First-principles data

At the RPBE level, an antimony atom occupying a cobalt lattice site (SbCo) in CaF2-type CoSi2 (remark: not checked against measurements) shows a relaxation volume of 22.0 Å3, a dE_f/dε for biaxial strain in the (001) plane, tension positive of -176 meV/% and a ∂E_form/∂ε for [100] uniaxial loading with free lateral relaxation, tensile strain positive of -54 meV/%. At the HSE06 on r²SCAN geometries level, an O atom (bonded to 2 In, 1 Ga and 1 Zn; 3.68 Å from the defect) at an O vacancy (charge +2; the missing O was bonded to 1 In and 2 Ga; nearest metals Ga at 1.6 Å, Ga at 2.1 Å, In at 2.3 Å, In at 3.3 Å and Zn at 3.6 Å) in amorphous InGaZnO4 (cooled at 270 K/ps) (remark: such values missed their lab check; a learned potential made the glass; includes a lasting rearrangement of the glass) shows a C_Q(¹⁷O) of 2.40 MHz. At the one-shot HSE06 on r²SCAN+rVV10 orbitals and geometries level, a slab model of the monoclinic HfO2 (110) surface (P21/c, free-standing, 16 cation layers) (before adsorption) (remark: not checked against measurements; the k-mesh can miss a band edge) shows a two-surface average ionization energy (IE) of 6.83 eV, an E_vac − E_CBM averaged over both faces of 1.51 eV and a computed band gap (counting any surface states) of 5.3 eV. According to r²SCAN+rVV10, an orthorhombic (Pca2_1) Hf0.5Zr0.5O2(001) ferroelectric capacitor with B-terminated ZrB2(0001) electrodes at zero bias (ferroelectric: ordered alloy, 8 cation layers, single domain, electrodes: AlB2-type ZrB2 strained to the ferroelectric, interfaces: abrupt, polarization reference: cubic fluorite) (remark: not checked against measurements) has a through-thickness electric field in the film (positive along P, negative against it) of 2.2 MV/cm. At the transition-state theory on ωB97M-V//PBE0-D3(BJ) level, the gas-phase reaction SnMe3(iBu) → SnHMe3 + Me2C=CH2 (remark: not checked against measurements) shows a log10(k∞/s⁻¹) at 200 °C of -20.1, a log10(k∞/s⁻¹) at 300 °C of -14.3 and a log10(k∞/s⁻¹) at 400 °C of -10.2. At the optB86b-vdW level, AbA BcB CaC AbA BcB CaC AbA BcB-stacked 8-layer WSe2 (stacking notation starts at the bottom, capitals mark anions) (remark: not checked against measurements) shows an interlayer spacing between layers 7 and 8 from the bottom (nearest atomic planes) of 3.198 Å. At the r²SCAN-D4//ωB97X-D3(BJ) level, gas-phase RhOF fragmenting into RhO and atomic fluorine (remark: not checked against measurements) shows a ΔE_diss(0 K) of 4.15 eV. At the r²SCAN-D4/SMD//B3LYP-D4 with no outer waters level, [TiOF2(OH)2]²⁻ + HF ⇌ [TiOF3(OH)]²⁻ + H2O in water (remark: not checked against measurements, and ωB97M-V/SMD's mean absolute error on binding constants is 8.1 log units) shows a common logarithm of the reaction equilibrium constant at 25 °C of 12.5.